GaAgZnCa (space group F-43m, #216) was studied in PET-OMAD-S (machine-learned potential), where its V/N equals 18.7 Å^3/atom.